- BaTl2Cr2O8 (space group R-3m), neutral Ba interstitial, 26-atom cell: PBEsol+DMFT maximum long-time d-shell magnetic moment in the paramagnetic phase 0.930 Bohr magnetons, highest instantaneous on-site magnetic moment of the d electrons 1.805 Bohr magnetons
- Fe4NbB2(100) surface (space group Cmmm), 6.7 Å thin film: PBEsol+DMFT maximum long-time d-shell magnetic moment in the paramagnetic phase 1.955 Bohr magnetons, highest instantaneous on-site magnetic moment of the d electrons 2.425 Bohr magnetons
- Fe2La2GeSi (space group P4mm): PBEsol+DMFT maximum long-time d-shell magnetic moment in the paramagnetic phase 0.381 Bohr magnetons, highest instantaneous on-site magnetic moment of the d electrons 1.787 Bohr magnetons
- Al4Nb2La (space group I4/mmm): PBEsol+DMFT maximum long-time d-shell magnetic moment in the paramagnetic phase 0.144 Bohr magnetons, highest instantaneous on-site magnetic moment of the d electrons 1.766 Bohr magnetons, quasi-particle mass in units of the bare band mass 1.071